{"compound": "MgCaSi2P4", "space_group": "I-4, #82", "system": "(100) facet, 12.6 Å thick layer", "method": "PET-OMat-S (machine-learned potential)", "E_surf [J/m^2]": 0.72}
{"compound": "Cu4Pd5", "space_group": "I4/mmm, #139", "system": "(101) facet, 13.4 Å thick layer", "method": "PET-OMat-S (machine-learned potential)", "E_surf [J/m^2]": 1.53}
{"compound": "MnMoV2", "space_group": "F-43m, #216", "system": "(110) facet, 8.3 Å thick layer", "method": "r2SCAN", "E_surf [J/m^2]": 3.07}
{"compound": "Al2BP2As", "space_group": "P3m1, #156", "system": "(11-20) facet, 9.2 Å thick layer", "method": "TPSS", "remark": "doubtful: it includes the strain energy of another functional's geometry", "E_surf [J/m^2]": 0.76}
{"compound": "AuRhMg2", "space_group": "P4/mmm, #123", "system": "(110) facet, 9.1 Å thick layer", "method": "MS-B86bl", "remark": "doubtful: it includes the strain energy of another functional's geometry", "E_surf [J/m^2]": 1.27}
{"compound": "matlockite-type BaFCl", "space_group": "P4/nmm", "system": "(100) surface, 6.5 Å film", "method": "PBEsol", "E_surf [J/m^2]": 0.49}
{"compound": "Co2YGe2", "space_group": "P4/nmm, #129", "system": "(100) facet, 8.0 Å thick layer", "method": "r²SCAN+rVV10", "E_surf [J/m^2]": 1.80}
{"compound": "YB", "space_group": "Cmcm, #63", "system": "(100) facet, 8.8 Å thick layer", "method": "r²SCAN+D3(BJ)", "E_surf [J/m^2]": 1.93}
{"compound": "BiGaCsH", "space_group": "P3m1, #156", "system": "(11-20) facet, 13.6 Å thick layer", "method": "r2SCAN", "E_surf [J/m^2]": 0.30}
{"compound": "CaH2PbO2Br2", "space_group": "Cm, #8", "system": "(010) facet, 9.7 Å thick layer", "method": "r²SCAN+rVV10", "remark": "doubtful: it includes the strain energy of another functional's geometry", "E_surf [J/m^2]": 0.57}
{"compound": "In2La4O", "space_group": "I4/mmm, #139", "system": "(100) facet, 12.2 Å thick layer", "method": "HSE06", "remark": "doubtful: it includes the strain energy of another functional's geometry", "E_surf [J/m^2]": 0.89}
{"compound": "Sn4NiIr", "space_group": "P4/mmm, #123", "system": "(101) facet, 7.2 Å thick layer", "method": "MACE-MPA-0 (machine-learned potential)", "E_surf [J/m^2]": 0.64}